crystal; symmetry; system; functional; remark; result
NbW8; R-3, rhombohedral; -; DFT-r2SCAN; -; E_f 0.0 eV/atom
LaRhPdGe2; P4/nmm; (112) surface; the study of adsorption in HSE06 (starting from r²SCAN's structures); -; CO adsorption energy (HSE06) -1.627 eV
(110)-oriented Hf3SnO8 surface; P1, triclinic; on: cation; DFT-r2SCAN; with the H2O split; energy change upon H2O adsorption on a metal or metalloid ion -2.04 eV
orthorhombic Bi2Se3; Pnma; Pb on Bi's site; the study of a defect (r²SCAN+rVV10, against HSE06's band edges); -; "ΔH_f of the defect at E_F = E_VBM + E_g/2 in its most favorable growth limit 0.35 eV; formation energy of the defect on its preferred site (Fermi level at midgap, most favourable chemical potentials) 0.35 eV"